According to isotropic Eliashberg theory in PBEsol, InMg2 [P-62m, no. 189] has a T_c (isotropic Migdal–Eliashberg) of 0.3 K. Experiment gives it a superconducting temperature of 3.2 K.

At the isotropic Eliashberg theory in PBEsol level, Sc2MoC2N [P63/mmc] shows a T_c (isotropic Migdal–Eliashberg) of 34.0 K.

According to isotropic Eliashberg theory in PBEsol, PPt5Sn [P4/mmm, no. 123] has a T_c (isotropic Migdal–Eliashberg) of 0.3 K.

At the isotropic Eliashberg theory in PBEsol level, BaCd2 [Imma, no. 74] shows a T_c (isotropic Migdal–Eliashberg) of 0.0 K.

At the isotropic Eliashberg theory in PBEsol level, CaZnPb [P63mc] shows a T_c (isotropic Migdal–Eliashberg) of 0.0 K.

At the isotropic Eliashberg theory in PBEsol level, Ba2ORb [Cmme, no. 67] shows a T_c (isotropic Migdal–Eliashberg) of 0.0 K.

According to isotropic Eliashberg theory in PBEsol, OsRuSi2 [Fm-3m, no. 225] has a T_c (isotropic Migdal–Eliashberg) of 0.0 K.

At the isotropic Eliashberg theory in PBEsol level, Nb7Zr [R-3m, no. 166] shows a T_c (isotropic Migdal–Eliashberg) of 16.5 K.

According to isotropic Eliashberg theory in PBEsol, NaPo [P6_3/mmc, no. 194] has a T_c (isotropic Migdal–Eliashberg) of 1.2 K.

According to isotropic Eliashberg theory in r2SCAN, calcium-intercalated graphite (C6Ca) has a T_c (isotropic Migdal–Eliashberg) of 13.0 K. In experiments on it, the superconducting temperature is 11.5 K (highest reported value).

At the isotropic Eliashberg theory in PBEsol level, MgTl3 [Pm-3m] shows a T_c (isotropic Migdal–Eliashberg) of 3.3 K.

According to isotropic Eliashberg theory in PBEsol, cubic Laves phase HfW2 has a T_c (isotropic Migdal–Eliashberg) of 0.0 K.

According to isotropic Eliashberg theory in PBEsol, Ca3Pd4In4 [I-43m] has a T_c (isotropic Migdal–Eliashberg) of 0.0 K.

According to isotropic Eliashberg theory in PBEsol, LiPRu [P4/nmm, no. 129] has a T_c (isotropic Migdal–Eliashberg) of 0.0 K.

According to isotropic Eliashberg theory in r2SCAN, Li2N5Ti4 [P-3m1, no. 164] has a T_c (isotropic Migdal–Eliashberg) of 16.9 K.

According to isotropic Eliashberg theory in PBEsol, HfN3Ti2 [Immm, no. 71] has a T_c (isotropic Migdal–Eliashberg) of 7.8 K.